{"formula": "Ba2ZnGe", "sg": "R3m", "xc": "r²SCAN+rVV10", "volume [Å³/atom]": 37.4}